Relaxed structures from a DFT study of interstitial O near the interface of Al2O3 on 4H-SiC(0001)

They can include metastable forms and reference structures, such as a clean host or a free molecule. Learned potentials proposed many of the starting structures, and made any amorphous part.

A periodic cell (Al50C75H4O82Si75, charge -1, net moment 1 μB), relaxed in HSE06:
286
Lattice="11.0974 0 0 -0.4268 11.0892 0 0.2194 0.2714 24.2736" pbc="T T T"
C 8.187 0.814 0.13
C 0.093 0.188 0.236
C 10.336 3.144 0.241
C 7.323 3.765 0.228
C 4.296 4.492 0.169
C 6.469 6.707 0.169
C 0.425 8.209 0.198
C 8.693 8.96 0.246
C 5.579 9.674 0.224
C 5.183 1.565 0.343
C 3.445 7.603 0.326
C 2.593 10.571 0.296
C 2.237 2.4 0.361
C 1.301 5.291 0.37
C 9.453 6.02 0.422
Si 6.479 0.299 0.82
Si 8.618 2.558 0.798
Si 4.743 6.247 0.755
Si 6.875 8.447 0.785
Si 0.876 9.9 0.832
Si 0.471 1.948 0.91
Si 5.614 3.318 0.851
Si 7.72 5.492 0.867
Si 1.71 7.06 0.858
Si 8.944 10.711 0.901
Si 3.495 1.142 1.013
Si 2.652 4.119 0.988
Si 9.915 7.728 0.986
Si 3.916 9.282 0.951
Si 10.713 4.799 1.056
C 6.474 0.35 2.741
C 8.609 2.566 2.729
C 4.739 6.282 2.703
C 6.911 8.482 2.713
C 0.91 9.981 2.741
C 0.502 1.862 2.79
C 5.607 3.324 2.759
C 2.625 4.083 2.844
C 7.731 5.522 2.769
C 1.763 7.025 2.771
C 9.883 7.753 2.841
C 3.895 9.277 2.819
C 9.034 10.716 2.764
C 3.479 1.123 2.851
C 10.725 4.797 2.888
Si 1.764 0.609 3.413
Si 9.878 1.361 3.401
Si 6.898 2.082 3.368
Si 3.917 2.851 3.444
Si 8.999 4.289 3.421
Si 6.021 5.052 3.382
Si 3.054 5.816 3.413
Si 8.162 7.248 3.401
Si 5.186 8.003 3.361
Si 2.191 8.749 3.408
Si 10.31 9.482 3.412
Si 7.31 10.206 3.381
Si 4.35 10.974 3.433
Si 0.922 3.573 3.465
Si 0.071 6.532 3.457
C 1.766 0.602 5.301
C 9.879 1.351 5.294
C 6.891 2.085 5.273
C 3.908 2.835 5.324
C 0.921 3.561 5.338
C 9.014 4.297 5.309
C 6.027 5.051 5.283
C 3.051 5.797 5.307
C 0.069 6.524 5.332
C 8.166 7.257 5.292
C 5.185 8 5.27
C 2.191 8.741 5.303
C 10.309 9.486 5.297
C 7.321 10.211 5.276
C 4.337 10.965 5.312
Si 6.472 0.36 5.91
Si 3.476 1.102 5.927
Si 0.491 1.832 5.935
Si 8.589 2.575 5.921
Si 5.621 3.326 5.918
Si 2.629 4.069 5.942
Si 10.728 4.794 5.941
Si 7.736 5.535 5.92
Si 4.758 6.282 5.923
Si 1.773 7.018 5.948
Si 9.874 7.757 5.922
Si 6.888 8.488 5.911
Si 3.907 9.233 5.92
Si 0.916 9.968 5.931
Si 9.025 10.712 5.915
C 6.465 0.354 7.787
C 3.474 1.096 7.805
C 0.495 1.825 7.815
C 8.587 2.572 7.806
C 5.623 3.324 7.802
C 2.627 4.059 7.825
C 10.73 4.789 7.82
C 7.746 5.537 7.799
C 4.756 6.278 7.809
C 1.771 7.005 7.832
C 9.874 7.755 7.796
C 6.885 8.489 7.792
C 3.904 9.231 7.812
C 0.919 9.957 7.809
C 9.024 10.708 7.796
Si 8.161 0.841 8.426
Si 5.19 1.592 8.412
Si 2.205 2.329 8.444
Si 10.299 3.054 8.428
Si 4.34 4.551 8.442
Si 9.45 6.035 8.443
Si 6.468 6.763 8.442
Si 0.48 8.234 8.449
Si 8.589 8.98 8.431
Si 5.617 9.721 8.444
Si 10.739 11.181 8.44
Si 7.324 3.827 8.452
Si 1.338 5.277 8.468
Si 3.48 7.509 8.459
Si 2.619 10.461 8.451
C 8.148 0.83 10.312
C 5.188 1.598 10.279
C 2.212 2.33 10.345
C 10.289 3.031 10.299
C 4.34 4.54 10.337
C 9.461 6.041 10.314
C 6.469 6.756 10.313
C 0.478 8.219 10.331
C 8.583 8.979 10.303
C 5.621 9.724 10.336
C 2.614 10.467 10.349
C 10.744 11.16 10.325
C 7.333 3.838 10.364
C 1.333 5.257 10.376
C 3.472 7.512 10.352
Si 6.439 0.362 10.949
Si 3.497 1.102 10.932
Si 0.489 1.808 10.896
Si 8.58 2.546 10.883
Si 5.632 3.309 10.919
Si 2.636 4.051 10.947
Si 4.772 6.279 10.942
Si 9.013 10.69 10.9
Si 10.685 4.763 10.954
Si 7.777 5.59 11.017
Si 1.756 6.992 10.951
Si 9.857 7.761 10.958
Si 6.883 8.469 10.982
Si 3.921 9.246 10.954
Si 0.919 9.917 10.985
H 0.522 1.772 12.368
H 4.758 6.248 12.428
O 8.473 2.444 12.538
O 10.521 4.633 12.53
O 9.065 10.722 12.532
O 6.269 0.499 12.595
O 3.644 1.183 12.603
O 5.621 3.191 12.588
O 2.798 4.015 12.627
O 7.92 5.758 12.633
O 1.78 6.966 12.585
O 9.719 7.897 12.606
O 6.899 8.326 12.575
O 3.933 9.412 12.57
O 0.898 9.697 12.625
Al 4.055 2.847 13.525
Al 4.33 10.923 13.478
Al 8.033 7.387 13.559
Al 6.922 2.24 13.671
Al 9.375 3.962 13.686
Al 1.89 8.377 13.741
Al 10.078 9.35 13.737
Al 9.572 0.948 13.789
Al 2.563 5.239 14.036
O 10.349 2.503 14.152
O 7.727 3.674 14.542
O 10.425 10.997 14.467
O 7.965 0.955 14.595
O 5.084 1.784 14.588
O 8.607 8.829 14.633
O 2.676 9.954 14.605
O 3.943 4.236 14.748
O 2.793 6.906 14.714
O 0.394 8.658 14.787
O 1.99 1.49 14.908
Al 1.06 10.872 14.879
O 1.251 4.381 14.976
Al 0.703 2.634 15.122
O 9.749 5.083 15.072
O 5.132 10.447 15.129
O 7.613 6.707 15.228
Al 7.925 5.021 15.714
Al 6.696 11.104 15.778
Al 0.121 5.358 15.976
Al 3.823 9.479 16.02
Al 4.729 1.21 16.237
Al 8.079 8.266 16.264
Al 4.444 4.219 16.44
Al 2.88 7.034 16.487
O 0.963 6.754 16.599
O 4.575 7.894 16.58
Al 0.333 8.47 16.64
O 0.583 10.501 16.628
O 10.952 2.225 16.681
O 6.219 4.206 16.723
O 6.387 1.277 16.88
O 2.317 8.73 16.87
O 7.369 9.945 16.883
O 4.017 2.601 17.13
O 9.662 8.356 17.145
O 3.473 10.953 17.053
O 3.234 5.353 17.203
O 8.792 4.921 17.337
Al 0.249 0.765 17.561
O 0.304 4.543 17.583
Al 6.881 2.82 17.685
O 7.174 7.357 17.714
Al 10.01 3.429 17.791
Al 1.913 10.27 17.881
O 8.547 2.432 18.07
Al 5.381 7.646 18.215
Al 1.854 4.962 18.342
O 1.842 0.906 18.391
Al 8.484 6.333 18.388
Al 3.239 1.96 18.59
O 0.582 8.834 18.588
O 9.697 11.098 18.566
Al 7.065 10.212 18.654
O 5.488 9.453 18.805
Al 9.878 8.902 19.003
O 3.715 7.562 19.058
O 2.325 3.392 19.175
O 10.584 2.565 19.341
O 6.206 3.295 19.341
Al 9.19 1.297 19.442
O 9.707 7.109 19.391
Al 2.024 8.028 19.438
O 2.611 9.822 19.448
O 4.564 1.075 19.527
O 1.575 6.197 19.545
O 5.53 6.21 19.509
O 7.358 0.709 19.581
O 8.135 9.228 19.582
Al 4.235 10.356 19.631
O 8.168 5.312 19.824
Al 6.513 4.91 20.013
Al 0.972 2.817 20.213
Al 5.984 1.907 20.434
Al 4.211 6.861 20.655
Al 9.383 6.232 20.933
O 10.139 9.436 20.916
O 1.553 1.363 21.118
O 9.657 0.842 21.204
O 0.728 4.207 21.233
O 2.477 7.753 21.231
Al 1.565 5.972 21.388
Al 8.394 9.118 21.366
O 4.309 10.083 21.375
O 3.453 5.403 21.48
Al -0.189 11.077 21.524
O 4.501 2.543 21.616
O 10.969 6.859 21.716
O 8.173 7.336 21.71
O 5.481 7.712 21.73
O 7.282 2.238 21.795
O 6.447 4.975 21.841
O 1.067 9.824 22.007
O 7.094 10.212 21.999
Al 3.057 1.515 22.131
O 9.277 4.67 22.072
Al 2.75 9.385 22.083
Al 8.261 0.775 22.358
Al 7.715 3.872 22.54
Al 6.712 6.707 22.467
Al -0.1 8.516 22.472
Al 5.484 9.403 22.545
Al 4.033 4.117 22.558
Al 10.905 4.285 22.742
O 9.321 9.202 23.125
O 2.901 11.135 23.13
O 11.207 0.649 23.208
O 2.66 2.886 23.193
O 1.254 5.364 23.233
O 3.734 8.534 23.3
H 5.365 1.827 23.524
H 9.732 6.334 23.608

A periodic cell (Al50C75H4O81Si75), relaxed in r2SCAN:
285
Lattice="11.0974 0 0 -0.4268 11.0892 0 0.2194 0.2714 24.2736" pbc="T T T"
C 8.185 0.801 0.108
C 10.347 3.128 0.21
C 7.331 3.766 0.195
C 4.293 4.454 0.154
C 6.497 6.691 0.198
C 0.095 0.136 0.314
C 5.192 1.539 0.322
C 2.244 2.328 0.342
C 3.487 7.569 0.34
C 8.674 8.946 0.277
C 5.579 9.651 0.252
C 1.308 5.284 0.381
C 9.482 6.02 0.406
C 0.544 8.278 0.422
C 2.628 10.491 0.487
Si 6.492 0.283 0.815
Si 8.619 2.542 0.768
Si 5.621 3.293 0.828
Si 4.764 6.2 0.761
Si 6.881 8.431 0.807
Si 9.015 10.717 0.842
Si 0.475 1.897 0.898
Si 7.739 5.474 0.877
Si 3.532 1.11 1.037
Si 2.659 4.068 0.959
Si 1.798 7.012 0.964
Si 9.903 7.733 1.001
Si 3.951 9.237 1.026
Si 10.727 4.776 1.054
Si 0.919 9.998 1.052
C 6.484 0.326 2.741
C 8.617 2.544 2.715
C 5.621 3.297 2.748
C 4.757 6.246 2.715
C 6.923 8.456 2.731
C 0.511 1.84 2.791
C 2.631 4.048 2.828
C 7.752 5.497 2.774
C 1.79 6.995 2.835
C 9.909 7.737 2.848
C 9.045 10.694 2.75
C 3.496 1.103 2.877
C 10.734 4.774 2.885
C 3.915 9.231 2.874
C 0.921 9.97 2.888
Si 9.883 1.332 3.396
Si 6.908 2.056 3.367
Si 9.01 4.257 3.426
Si 6.039 5.018 3.388
Si 3.079 5.768 3.437
Si 8.174 7.223 3.413
Si 5.207 7.963 3.396
Si 7.33 10.187 3.382
Si 1.779 0.612 3.47
Si 3.933 2.828 3.45
Si 0.93 3.546 3.466
Si 0.081 6.501 3.478
Si 2.213 8.723 3.478
Si 10.302 9.473 3.457
Si 4.366 10.947 3.456
C 1.772 0.587 5.342
C 9.881 1.322 5.299
C 6.895 2.054 5.28
C 3.916 2.809 5.333
C 0.926 3.536 5.342
C 9.019 4.265 5.316
C 6.038 5.017 5.291
C 3.062 5.758 5.326
C 0.07 6.495 5.349
C 8.174 7.227 5.306
C 5.195 7.961 5.299
C 10.302 9.457 5.332
C 7.323 10.182 5.285
C 4.341 10.934 5.334
C 2.2 8.708 5.352
Si 6.476 0.329 5.926
Si 3.485 1.078 5.948
Si 8.59 2.544 5.932
Si 5.628 3.294 5.93
Si 7.742 5.502 5.932
Si 4.768 6.244 5.942
Si 9.876 7.727 5.947
Si 6.894 8.459 5.931
Si 3.918 9.199 5.947
Si 9.019 10.687 5.934
Si 0.488 1.81 5.951
Si 2.634 4.033 5.956
Si 10.729 4.762 5.952
Si 1.778 6.98 5.968
Si 0.916 9.943 5.956
C 6.46 0.318 7.808
C 3.475 1.065 7.822
C 0.486 1.797 7.828
C 8.581 2.539 7.821
C 5.622 3.289 7.816
C 2.624 4.021 7.837
C 10.724 4.754 7.831
C 7.744 5.503 7.816
C 4.758 6.239 7.827
C 1.769 6.965 7.846
C 9.872 7.721 7.818
C 6.883 8.455 7.817
C 3.905 9.192 7.834
C 0.915 9.925 7.831
C 9.016 10.68 7.815
Si 8.152 0.808 8.446
Si 5.188 1.559 8.432
Si 10.29 3.021 8.444
Si 8.586 8.949 8.449
Si 10.73 11.153 8.448
Si 2.197 2.292 8.454
Si 7.318 3.793 8.47
Si 4.337 4.512 8.456
Si 1.333 5.238 8.472
Si 9.446 6 8.458
Si 6.467 6.726 8.465
Si 3.477 7.466 8.47
Si 0.48 8.196 8.462
Si 5.611 9.685 8.47
Si 2.62 10.428 8.457
C 8.127 0.793 10.337
C 5.177 1.561 10.298
C 10.274 2.997 10.319
C 9.454 6.006 10.329
C 6.463 6.716 10.346
C 0.479 8.178 10.349
C 8.574 8.947 10.322
C 2.612 10.428 10.349
C 10.729 11.131 10.331
C 2.196 2.287 10.354
C 7.318 3.801 10.392
C 4.328 4.499 10.351
C 1.321 5.212 10.374
C 3.459 7.456 10.364
C 5.594 9.678 10.376
Si 3.483 1.063 10.938
Si 0.475 1.776 10.913
Si 8.564 2.509 10.899
Si 5.61 3.27 10.947
Si 2.619 4.007 10.944
Si 8.999 10.661 10.913
Si 6.414 0.319 10.98
Si 10.681 4.729 10.963
Si 7.776 5.549 11.041
Si 4.763 6.231 10.963
Si 1.747 6.931 10.96
Si 9.854 7.728 10.963
Si 6.873 8.435 11.004
Si 3.886 9.181 10.963
Si 0.912 9.896 10.955
H 0.496 1.742 12.39
O 10.541 4.621 12.544
H 4.733 6.199 12.454
O 9.063 10.716 12.548
O 6.208 0.43 12.623
O 3.601 1.127 12.608
O 8.461 2.416 12.562
O 5.568 3.15 12.618
O 2.745 3.987 12.62
O 1.798 6.875 12.615
O 9.729 7.884 12.613
O 6.893 8.295 12.6
O 3.788 9.28 12.606
O 0.904 9.709 12.597
O 7.962 5.709 12.669
Al 4.258 10.857 13.503
Al 3.945 2.807 13.561
Al 8.074 7.401 13.555
Al 6.874 2.244 13.688
Al 9.317 4.026 13.667
Al 1.991 8.456 13.651
Al 10.12 9.404 13.685
Al 9.552 1.006 13.778
Al 2.534 5.349 13.925
O 10.299 2.575 14.212
O 10.464 11.078 14.423
O 7.675 3.69 14.542
O 7.941 0.971 14.6
O 5.023 1.763 14.616
O 8.65 8.877 14.605
O 2.705 10.099 14.577
O 3.882 4.275 14.721
O 2.883 7.009 14.682
O 0.434 8.693 14.707
O 2.037 1.638 14.836
Al 1.097 11.008 14.818
O 1.222 4.498 14.935
O 9.673 5.179 15.042
Al 0.706 2.742 15.091
O 5.177 10.319 15.078
O 7.566 6.78 15.229
Al 7.825 5.063 15.677
Al 6.64 11.126 15.758
Al 0.066 5.448 15.907
Al 3.832 9.513 16.003
Al 8.085 8.347 16.203
Al 4.662 1.316 16.283
Al 4.386 4.285 16.4
Al 2.814 7.074 16.431
Al 0.337 8.559 16.511
O 0.925 6.823 16.553
O 0.622 10.581 16.569
O 11.056 2.29 16.707
O 6.167 4.3 16.655
O 2.267 8.776 16.737
O 4.495 7.929 16.803
O 6.334 1.32 16.859
O 7.319 9.974 16.892
O 3.495 10.983 17.006
O 9.669 8.465 17.076
O 3.967 2.69 17.181
O 3.2 5.435 17.179
O 8.716 4.916 17.301
O 0.221 4.656 17.546
Al 0.311 0.8 17.556
Al 6.864 2.898 17.609
Al 9.961 3.472 17.703
O 7.209 7.404 17.698
Al 1.973 10.28 17.809
O 8.525 2.418 17.897
Al 5.555 7.76 18.21
Al 1.803 5.039 18.258
Al 8.477 6.336 18.313
O 1.908 0.869 18.425
O 0.531 8.982 18.573
O 9.74 11.193 18.591
Al 3.214 2.037 18.678
Al 7.027 10.307 18.653
Al 9.827 8.958 18.884
O 5.503 9.443 18.93
O 2.215 3.477 19.116
O 2.87 9.484 19.147
O 6.198 3.44 19.23
O 10.404 2.755 19.341
O 9.707 7.128 19.288
Al 9.122 1.392 19.383
O 7.341 0.794 19.519
O 4.55 1.111 19.541
O 1.716 6.34 19.451
O 5.145 6.485 19.538
O 8.144 9.311 19.546
Al 1.753 8.154 19.555
Al 4.221 10.403 19.735
O 7.94 5.505 19.762
Al 6.275 5.071 19.985
Al 0.829 2.987 20.138
Al 5.928 2.1 20.422
Al 9.311 6.226 20.825
O 10.16 9.47 20.894
O 1.207 1.526 20.99
Al 4.199 6.962 21.103
O 2.563 7.816 21.137
O 9.552 0.841 21.176
O 0.686 4.348 21.188
Al 8.311 9.219 21.333
Al 10.763 11.178 21.34
O 4.771 2.961 21.445
Al 1.567 5.969 21.389
O 4.227 10.06 21.435
O 10.954 6.836 21.532
O 3.386 5.467 21.63
O 7.322 2.317 21.732
O 8.253 7.422 21.678
O 6.46 5.151 21.806
O 5.615 7.798 21.792
O 9.236 4.722 21.987
O 7.027 10.279 21.984
Al 10.717 8.425 22.24
Al 2.553 9.433 22.224
Al 8.189 0.844 22.358
Al 2.164 1.068 22.433
Al 7.65 3.936 22.486
Al 3.987 4.019 22.547
Al 6.831 6.778 22.525
Al 5.424 9.463 22.598
Al 10.854 4.33 22.722
O 0.516 0.573 23.12
O 2.669 2.697 23.108
O 9.305 9.204 23.105
O 1.187 5.436 23.225
O 3.74 8.401 23.248
O 1.032 8.701 23.207
O 2.771 10.964 23.283
H 5.308 1.788 23.502
H 9.723 6.314 23.589
